Formula  System  Theory  Remark  Relaxation energy (charge +1, from the geometry of charge 0) [eV]  Huang Rhys factor (charge +1, from the geometry of charge 0)  Effective phonon energy (charge +1, along the +1/0 configuration coordinate) [meV]  Relaxation energy (charge 0, from the geometry of charge +1) [eV]  Huang Rhys factor (charge 0, from the geometry of charge +1)  Effective phonon energy (charge 0, along the +1/0 configuration coordinate) [meV]
wurtzite aluminum nitride  defect pair of Ti substituting for Al and a H interstitial defect, spin magnetic moments of 1 and 0 μB in charge states +1 and 0, respectively, metastable in charge state 0  HISS  one charge is never the lowest (negative U); a lower electronic state was found; such values missed their lab check  0.84  11  65  0.79  11  61